Simulation summary

Within GW (G0W0 from r2SCAN), ZnAl4ON4 (space group P63mc) is found to have a calculated energy band gap of 5.27 eV.
phosphorus oxynitride (space group I212121) was studied in GW (G0W0 from r2SCAN), where its calculated energy band gap equals 8.06 eV.
Within HSE, Al2BiSb (space group R3m) is found to have a calculated energy band gap of 1.09 eV.
Within HSE, Y4Si3H4Br4F10 (space group P-1) is found to have a calculated energy band gap of 4.57 eV.
BaAg2P4 (space group Fddd) was studied in HSE, where its calculated energy band gap equals 0.00 eV.
Within HSE, CaTa3ON5 (space group P1) is found to have a calculated energy band gap of 3.00 eV.
RaPrCuS3 (space group Pnma) was studied in HSE (remark: 4f levels left out), where its calculated energy band gap equals 1.29 eV.
Within GGA-PBEsol, Li5Ge3Sb (space group Amm2) is found to have a calculated energy band gap of 0.00 eV.
Within HSE, Pb7Bi4Te13 (space group P-1) is found to have a calculated energy band gap of 1.02 eV.
Cs4Re2O9 (space group P4/n) was studied in r2SCAN0, where its calculated energy band gap equals 4.28 eV.
Within r²SCAN, Bi6Ti3O14Te (space group Pnc2) is found to have a calculated energy band gap of 0.57 eV.
Rb2Tl2PdSn2Te9 (space group Fmmm) was studied in HSE, where its calculated energy band gap equals 0.58 eV.